MgBe2Hg9S6Te6 (Cm, monoclinic) by LDA (remark: doubtful: it includes the strain energy of another functional's geometry) → excess enthalpy over a mechanical mixture of R3m BeHg3S2Te2 and R3m MgHg3S2Te2 -7.881 meV atom⁻¹
Mg2BeHg9S6Te6 (Cm, monoclinic) by HSE12+SOC → excess enthalpy over a mechanical mixture of R3m BeHg3S2Te2 and R3m MgHg3S2Te2 -4.692 meV atom⁻¹